[r²SCAN+rVV10//rev-vdW-DF2] the reaction SiHF2* → SiF2* + H* on Rh(111) (remark: the same calculation in rev-vdW-DF2 missed its lab check; the saddle is mainly another motion than the bond's breaking; the slab's lower magnetic state isn't used): activation energy from the adsorbed reactant = 0.03 eV
[r²SCAN+rVV10] single N atom adsorbed on an a-HfO2 slab bearing 6.7 OH per square nanometre, coverage 0.84 per nm² (remark: not checked against measurements; one small patch, and a learned potential made the glass; a bond of the surface opens): ΔE_ads (negative means binding) = -1.67 eV, energy of adsorption from half an isolated N2 molecule = 3.12 eV
[r²SCAN+rVV10] fluorinated β-Ga2O3(010), with 11.6 F per nm², top Ga atom (originally bonded to 3 F and 2 O) carrying 1 Cl (the surface has 1 F fewer), 1.37 nm² cell (remark: the surface is metastable, as it has a lower form): Ga Bader charge = 2.01 e, outward displacement of the Ga atom = 0.03 Å, shortest Ga–surface bond length = 1.85 Å, no. of Ga-surface bonds left = 4
[r²SCAN with semicore states] In-Ga-Zn oxide (amorphous, 4:2:3 metal atomic ratio), O atom (bonded to 2 In and 1 Ga at 1.85 to 2.14 Å), defect-free, quenched sample 5 (remark: such values missed their lab check; a learned potential made the glass): electric quadrupole coupling constant C_Q of the O-17 nucleus = 4.85 MHz
[DFT-r2SCAN] a-InGaZnO4 at a low density of 4.75 g/cm³, In atom (with a share of the trapped electrons; neighbours O at 2.12, 2.14 and 2.19 Å; nearest metal Zn at 2.57 Å; 3.12 Å from the defect) at interstitial H (charge -1; as a hydroxyl; nearest metals Zn at 2.6 Å, In at 2.7 Å, Ga at 2.7 Å, Zn at 2.8 Å and Ga at 2.9 Å) (remark: a learned potential made the glass; metals trap two of the electrons, and in HSE06 such forms are almost never as stable as charge +1; includes a lasting rearrangement of the glass): Δns in the atomic sphere relative to the same atom without the defect = 0.21
[ωB97X-D3(BJ)] IrH(CO)4···OH pre-reaction complex for gas-phase abstraction leading to Ir(CO)4 + H2O, doublet: net spin population on the first reactant fragment = 0.55
[ωB97M-V without VV10//ωB97X-D3(BJ)] gaseous SiF(NCO), name: fluoro(isocyanato)silicon: permanent electric dipole moment = 1.11 D
[PBE0-D3(BJ)//ωB97X-D3(BJ)] the gas-phase reaction Hf(N(CH3)2)4 + cyclo[NHSiH2NHSiH2] → Hf(NHSiH2NHSiH2N(CH3)2)(N(CH3)2)3, second reactant: a molecular model of a silazane ring of two Si; surface modeled: silicon nitride (remark: not checked against measurements; a structure keeps a stray imaginary mode): H(TS) − ΣH(isolated starting reactants) at 298 K for step 2 of 2 on the singlet path = -76.4 kJ/mol